Calculations on the reaction Ru(EtCp)(dmpd)* → Ru(CH3C(CH)CHC(CH2)CH3)(EtCp)* + H* on Ru(10-15) (dmpd: 2,4-dimethylpentadienyl) with RPBE//rev-vdW-DF2 (remark: this method puts whole depositions too far uphill) yield a ΔE_r (each adsorbed species calculated separately) of -1.04 eV.
With r²SCAN+rVV10, we obtain for the reaction Hf-O + H2O → Hf-OH + H-O of one molecule with one Hf-O bond in amorphous HfO2 network (at one 2.48 Å bond picked as typical, with the attacked Hf bonded to 7 O, and the leaving O to 3 Hf at angles of 96° and 138° to the bond) (remark: this method missed its lab check on reaction energies; a learned potential made the glass; other bonds change too; the search is unsure in glasses with a metal; includes a lasting rearrangement of the glass; the search may have missed a lower form) a Δ_rE relative to the infinitely separated molecule and glass, negative if exoergic of -0.34 eV.